Computed values

- anti-CdI2-type dititanium oxide (P-3m1): LDA (remark: without LO-TO splitting) highest zone-center phonon frequency 525 cm⁻¹